First-principles data

When Ga$_2$PSb (space group P$\bar{4}$m2, #115) is calculated with optB88-vdW, the frequency of the lowest Γ-point optical mode (negative values denote imaginary frequencies) is 65.79 cm⁻¹. We ran DFT-LDA on CdCl2-type NiCl$_2$ (+2% biaxial strain in (0001), no Poisson relaxation) and found that its frequency of the lowest Γ-point optical mode (negative values denote imaginary frequencies) is 181.7 cm⁻¹. When Sc$_2$ZnSiO$_6$ (space group P2$_1$/c, #14) is calculated with rigid-ion Morse (force field), the frequency of the lowest Γ-point optical mode (negative values denote imaginary frequencies) is 86.41 cm⁻¹. We ran DFT (PBE) on cinnabar HgTe (biaxially strained by -1% in the (0001) plane) and found that its frequency of the lowest Γ-point optical mode (negative values denote imaginary frequencies) is 16.88 cm⁻¹. When WO3 (space group Pm-3m) (+1.6% biaxial strain in the (001) plane) is calculated with DFT (PBEsol), the frequency of the lowest Γ-point optical mode (negative values denote imaginary frequencies) is -331.5 cm⁻¹. When AgCrTe$_2$ (space group R3m, #160) (biaxially strained by +2% in the (0001) plane) is calculated with SevenNet-l3i5 (machine-learned potential), the frequency of the lowest Γ-point optical mode (negative values denote imaginary frequencies) is 54.78 cm⁻¹. We ran PET-OMat-S (machine-learned potential) on TiNbAl$_6$ (space group C2/m, #12) and found that its frequency of the lowest Γ-point optical mode (negative values denote imaginary frequencies) is 160.1 cm⁻¹. We ran DFT (PBE) on SrCaSn2O6 (space group P4/mmm) and found that its frequency of the lowest Γ-point optical mode (negative values denote imaginary frequencies) is -125.4 cm⁻¹. When Ag2I3 (space group R-3c) is calculated with DFT (PBEsol), the frequency of the lowest Γ-point optical mode (negative values denote imaginary frequencies) is 28.29 cm⁻¹. We ran Tersoff (force field) on Ge$_3$Si (space group P$\bar{3}$m1, #164) and found that its frequency of the lowest Γ-point optical mode (negative values denote imaginary frequencies) is 78.24 cm⁻¹. When NaCl-type LuBi (+0.8% [111] uniaxial strain) is calculated with DFT (PBEsol), the frequency of the lowest Γ-point optical mode (negative values denote imaginary frequencies) is 119.0 cm⁻¹. We ran PET-MAD-S 1.6 (machine-learned potential) on PbHf$_3$C$_2$Ge$_2$ (space group Cmm2, #35) and found that its frequency of the lowest Γ-point optical mode (negative values denote imaginary frequencies) is 31.42 cm⁻¹. We ran MACE-MPA-0 (machine-learned potential) on Hg$_5$Se$_4$Te (space group I$\bar{4}$m2, #119) and found that its frequency of the lowest Γ-point optical mode (negative values denote imaginary frequencies) is 20.53 cm⁻¹. We ran revPBE+D3(BJ) on Al2AsSb (space group R3m) (+2.4% biaxial strain in the (10-10) plane, other dimensions held) and found that its frequency of the lowest Γ-point optical mode (negative values denote imaginary frequencies) is 61.80 cm⁻¹. When hcp Ru (space group P63/mmc) (+1.5% biaxial strain in the (10-10) plane) is calculated with DFT (PBE), the frequency of the lowest Γ-point optical mode (negative values denote imaginary frequencies) is 176.5 cm⁻¹. When B4N3P (space group Pmm2) is calculated with PBE+D3(BJ), the frequency of the lowest Γ-point optical mode (negative values denote imaginary frequencies) is -197.6 cm⁻¹. When rock-salt ZrN (space group Fm$\bar{3}$m, #225) (+3% biaxial strain in (001), no Poisson relaxation) is calculated with PET-MAD-S 1.6 (machine-learned potential), the frequency of the lowest Γ-point optical mode (negative values denote imaginary frequencies) is 399.5 cm⁻¹. We ran DFT (PBEsol) on fluorite-type PtSn$_2$ (space group Fm$\bar{3}$m, #225) and found that its frequency of the lowest Γ-point optical mode (negative values denote imaginary frequencies) is 130.3 cm⁻¹. We ran PET-OMat-S (machine-learned potential) on PdNi$_3$Ge$_2$Si$_2$ (space group Pm, #6) and found that its frequency of the lowest Γ-point optical mode (negative values denote imaginary frequencies) is 109.8 cm⁻¹. We ran DFT (PBEsol) on Pb$_2$TiRuO$_6$ (space group P4/mmm, #123) and found that its frequency of the lowest Γ-point optical mode (negative values denote imaginary frequencies) is -60.39 cm⁻¹. We ran SevenNet-l3i5 (machine-learned potential) on monoclinic Ca4PTaS8 (space group C2/m, No. 12) and found that its frequency of the lowest Γ-point optical mode (negative values denote imaginary frequencies) is -332.8 cm⁻¹. When Ag$_2$GaAlS$_4$ (space group I$\bar{4}$, #82) (biaxially strained by +0.8% in the (001) plane) is calculated with PET-OMAD-S (machine-learned potential), the frequency of the lowest Γ-point optical mode (negative values denote imaginary frequencies) is 36.32 cm⁻¹. When TiS2 (space group P-3m1) (+2.4% uniaxial strain along [1-100]) is calculated with optB88-vdW, the frequency of the lowest Γ-point optical mode (negative values denote imaginary frequencies) is 118.0 cm⁻¹. We ran PET-MAD-S 1.6 (machine-learned potential) on NaMoN3 (space group Pm-3m) and found that its frequency of the lowest Γ-point optical mode (negative values denote imaginary frequencies) is -331.8 cm⁻¹. When InGaN$_2$ (space group P3m1, #156) (biaxially strained by +1% in the (0001) plane) is calculated with SevenNet-l3i5 (machine-learned potential), the frequency of the lowest Γ-point optical mode (negative values denote imaginary frequencies) is 109.9 cm⁻¹. When Ga$_4$AsP$_3$ (space group Amm2, #38) is calculated with SevenNet-l3i5 (machine-learned potential), the frequency of the lowest Γ-point optical mode (negative values denote imaginary frequencies) is 71.61 cm⁻¹. When NaLaZr$_2$O$_6$ (space group P4/mmm, #123) is calculated with DFT (PBEsol), the frequency of the lowest Γ-point optical mode (negative values denote imaginary frequencies) is -88.74 cm⁻¹. We ran DFT (PBEsol) on ZrTi$_2$N$_3$ (space group I4/mmm, #139) (biaxially strained by -1% in the (001) plane) and found that its frequency of the lowest Γ-point optical mode (negative values denote imaginary frequencies) is 184.5 cm⁻¹. When AuCdGa4 (space group Pmn21) is calculated with PET-OMat-S (machine-learned potential), the frequency of the lowest Γ-point optical mode (negative values denote imaginary frequencies) is 16.69 cm⁻¹. We ran DFT (PBEsol) on Ti$_8$Si$_5$Ge$_3$ (space group P2/m, #10) and found that its frequency of the lowest Γ-point optical mode (negative values denote imaginary frequencies) is 53.71 cm⁻¹. We ran PET-MAD-S 1.6+D3(BJ) (machine-learned potential) on an ultrathin sheet of MoTe$_2$ and found that its frequency of the lowest Γ-point optical mode (negative values denote imaginary frequencies) is 108.7 cm⁻¹. When RuRhCo$_2$ (space group P3m1, #156) is calculated with DFT-LDA, the frequency of the lowest Γ-point optical mode (negative values denote imaginary frequencies) is 130.4 cm⁻¹.